Calculations on Li5Mg3Pd5Ge5 in R3m (wavelength: 532, thickness: 10) with DFT (PBEsol) yield a polarization-dependent reflectance difference (532 nm) of 3 points.